Calculations on the point defect Si_V in triclinic BiZn2VO6 in #2 (in the growth environment that most promotes this defect) with r2SCAN with HSE06 band edges (remark: further charges may be stable) yield a formation energy with Fermi level at valence band top (charge 0) of 1.69 eV and a formation energy with Fermi level at valence band top (charge -1) of 2.59 eV.

With r2SCAN+SOC, we obtain for monoclinic (NH4)2Fe(C2O4)Cl3·2H2O in #11 a magnetic anisotropy constant of 0.019 MJ/m³ and a magnetic anisotropy energy of 0.035 meV per magnetic atom.

Calculations on orthorhombic TiTa2Ir in #40 with r2SCAN yield a quadrupole coupling size (Ir) of 80.3 MHz and a highest NQR line (Ir) of 44.6 MHz.

With r2SCAN+rVV10, we obtain for monoclinic La6IrSe5 in #12 a bulk over shear modulus of 1.95.